First-principles data

LaCuF5 [C2/c] by r2SCAN+U -> magnitude of C$_{Q}$(Cu) 131 MHz, highest Cu NQR frequency 68.3 MHz
Ba$_{2}$Pd$_{7}$ZnP$_{3}$ [I-4m2] by DFT-r2SCAN -> magnitude of C$_{Q}$(Zn) 0.493 MHz, highest Zn NQR frequency 0.148 MHz
strontium zirconium oxide [C2/m] by DFT-r2SCAN -> magnitude of C$_{Q}$(Zr) 24.0 MHz, highest Zr NQR frequency 6.51 MHz
NaCa$_{2}$LaSe$_{4}$ [P2/m] by r2SCAN+rVV10 -> magnitude of C$_{Q}$(La) 28.1 MHz, highest La NQR frequency 6.03 MHz
ScHfNi$_{4}$Ga$_{2}$ [P-6m2] by DFT-r2SCAN -> magnitude of C$_{Q}$(Hf) 980 MHz, highest Hf NQR frequency 210 MHz, gallium electric field gradient (V$_{zz}$) 10.9 ×10²¹ V/m², (V$_{xx}$ − V$_{yy}$)/V$_{zz}$ at the Ga site 0.00, magnitude of C$_{Q}$(Ga) 45.1 MHz, highest Ga NQR frequency 22.6 MHz
BaCrRuP$_{2}$ [I-4m2] by DFT-r2SCAN -> magnitude of C$_{Q}$(Cr) 13.0 MHz, highest Cr NQR frequency 6.49 MHz, ruthenium electric field gradient (V$_{zz}$) 3.27 ×10²¹ V/m², (V$_{xx}$ − V$_{yy}$)/V$_{zz}$ at the Ru site 0.00, magnitude of C$_{Q}$(Ru) 36.3 MHz, highest Ru NQR frequency 10.9 MHz
NiPt$_{5}$Zn$_{2}$ [Pbam] by DFT-r2SCAN -> magnitude of C$_{Q}$(Zn) 3.13 MHz, highest Zn NQR frequency 0.883 MHz
Pd$_{3}$CuSb$_{8}$ [R-3] by DFT-r2SCAN -> magnitude of C$_{Q}$(Cu) 5.25 MHz, highest Cu NQR frequency 2.62 MHz
Y$_{5}$Ge$_{2}$Bi$_{2}$ [Cmce] by r2SCAN+rVV10 -> magnitude of C$_{Q}$(Bi) 107 MHz, highest Bi NQR frequency 17.0 MHz
Sr$_{2}$Pd$_{4}$ZnAs$_{3}$ [P-4m2] by DFT-r2SCAN -> magnitude of C$_{Q}$(Zn) 7.40 MHz, highest Zn NQR frequency 2.22 MHz
CaLa$_{2}$Au$_{8}$ [C2/m] by DFT-r2SCAN -> magnitude of C$_{Q}$(La) 37.7 MHz, highest La NQR frequency 7.98 MHz
ScMnGa$_{2}$ [Cmcm] by DFT-r2SCAN -> magnitude of C$_{Q}$(Mn) 17.8 MHz, highest Mn NQR frequency 4.79 MHz, gallium electric field gradient (V$_{zz}$) 5.31 ×10²¹ V/m², (V$_{xx}$ − V$_{yy}$)/V$_{zz}$ at the Ga site 0.27, magnitude of C$_{Q}$(Ga) 21.9 MHz, highest Ga NQR frequency 11.1 MHz
Ti$_{2}$FePt$_{2}$CuAl$_{2}$ [P-4m2] by DFT-r2SCAN -> magnitude of C$_{Q}$(Al) 1.73 MHz, highest Al NQR frequency 0.462 MHz
IrSbXeF$_{12}$ [Cc] by r2SCAN+rVV10 -> magnitude of C$_{Q}$(Xe) 696 MHz, highest Xe NQR frequency 348 MHz
CuIn$_{4}$ [P4/mmm] by DFT-r2SCAN -> magnitude of C$_{Q}$(In) 152 MHz, highest In NQR frequency 25.0 MHz
Y$_{2}$CO [R-3m] by DFT-r2SCAN -> magnitude of C$_{Q}$(O) 0.933 MHz, highest O NQR frequency 0.280 MHz
Cr$_{2}$BeB$_{2}$ [P4/mbm] by DFT-r2SCAN -> magnitude of C$_{Q}$(Be) 0.118 MHz, highest Be NQR frequency 0.059 MHz, boron electric field gradient (V$_{zz}$) 0.38 ×10²¹ V/m², (V$_{xx}$ − V$_{yy}$)/V$_{zz}$ at the B site 0.97, magnitude of C$_{Q}$(B) 0.373 MHz, highest B NQR frequency 0.214 MHz
BaGa$_{2}$SiO$_{6}$ [C2/c] by DFT-r2SCAN -> magnitude of C$_{Q}$(Ga) 32.0 MHz, highest Ga NQR frequency 18.4 MHz, silicon electric field gradient (V$_{zz}$) -0.72 ×10²¹ V/m², (V$_{xx}$ − V$_{yy}$)/V$_{zz}$ at the Si site 0.27
Sc$_{3}$Hf$_{2}$TiN$_{6}$ [C2/m] by DFT-r2SCAN -> magnitude of C$_{Q}$(Ti) 3.83 MHz, highest Ti NQR frequency 0.772 MHz
CsRb$_{2}$Ge$_{2}$Br$_{7}$ [C2/m] by r2SCAN+rVV10 -> magnitude of C$_{Q}$(Rb) 4.79 MHz, highest Rb NQR frequency 2.40 MHz, germanium electric field gradient (V$_{zz}$) -1.46 ×10²¹ V/m², (V$_{xx}$ − V$_{yy}$)/V$_{zz}$ at the Ge site 0.95, magnitude of C$_{Q}$(Ge) 6.94 MHz, highest Ge NQR frequency 1.07 MHz
LiBi2PaO6 [P21/c] by DFT-r2SCAN -> magnitude of C$_{Q}$(Bi) 477 MHz, highest Bi NQR frequency 77.6 MHz, protactinium electric field gradient (V$_{zz}$) 41.9 ×10²¹ V/m², (V$_{xx}$ − V$_{yy}$)/V$_{zz}$ at the Pa site 0.63
Rh$_{5}$GaAl$_{2}$ [Pbam] by DFT-r2SCAN -> magnitude of C$_{Q}$(Al) 4.51 MHz, highest Al NQR frequency 1.35 MHz
CuCo$_{2}$(PO$_{4}$)$_{2}$ [P-1] by r2SCAN+U -> magnitude of C$_{Q}$(Co) 71.9 MHz, highest Co NQR frequency 15.2 MHz, phosphorus electric field gradient (V$_{zz}$) -1.76 ×10²¹ V/m², (V$_{xx}$ − V$_{yy}$)/V$_{zz}$ at the P site 0.29
TiNbGaAl [Pmmm] by DFT-r2SCAN -> magnitude of C$_{Q}$(Nb) 33.7 MHz, highest Nb NQR frequency 5.24 MHz, gallium electric field gradient (V$_{zz}$) -7.23 ×10²¹ V/m², (V$_{xx}$ − V$_{yy}$)/V$_{zz}$ at the Ga site 0.12, magnitude of C$_{Q}$(Ga) 29.9 MHz, highest Ga NQR frequency 15.0 MHz
CsRbPdI$_{4}$ [Pmmm] by r2SCAN+rVV10 -> magnitude of C$_{Q}$(Rb) 4.20 MHz, highest Rb NQR frequency 2.31 MHz, iodine electric field gradient (V$_{zz}$) 53.7 ×10²¹ V/m², (V$_{xx}$ − V$_{yy}$)/V$_{zz}$ at the I site 0.18, magnitude of C$_{Q}$(I) 893 MHz, highest I NQR frequency 266 MHz
NiTiTeO6 [P-31c] by r2SCAN+U -> magnitude of C$_{Q}$(Ti) 18.6 MHz, highest Ti NQR frequency 3.99 MHz, tellurium electric field gradient (V$_{zz}$) 2.62 ×10²¹ V/m², (V$_{xx}$ − V$_{yy}$)/V$_{zz}$ at the Te site 0.00, oxygen electric field gradient (V$_{zz}$) 9.90 ×10²¹ V/m², (V$_{xx}$ − V$_{yy}$)/V$_{zz}$ at the O site 0.71
La4SbAsS2 [P2/m] by r2SCAN+rVV10 -> magnitude of C$_{Q}$(As) 9.00 MHz, highest As NQR frequency 4.51 MHz
Sc2InC [P63/mmc] by DFT-r2SCAN -> magnitude of C$_{Q}$(In) 601 MHz, highest In NQR frequency 100 MHz, carbon electric field gradient (V$_{zz}$) 0.49 ×10²¹ V/m², (V$_{xx}$ − V$_{yy}$)/V$_{zz}$ at the C site 0.00
Ba$_{5}$Er$_{2}$Al$_{2}$ZrO$_{13}$ [P6$_{3}$/mmc] by DFT-r2SCAN -> magnitude of C$_{Q}$(Zr) 14.8 MHz, highest Zr NQR frequency 4.43 MHz
YCu3(OH)6Cl3 [P-3m1] by r2SCAN+U -> magnitude of C$_{Q}$(H) 0.265 MHz, highest H NQR frequency 0.202 MHz
CaCu$_{4}$As$_{2}$ [R-3m] by DFT-r2SCAN -> magnitude of C$_{Q}$(As) 9.87 MHz, highest As NQR frequency 4.93 MHz
CsCuHgCl$_{4}$ [P2$_{1}$/m] by r2SCAN+rVV10 -> magnitude of C$_{Q}$(Cu) 45.4 MHz, highest Cu NQR frequency 23.5 MHz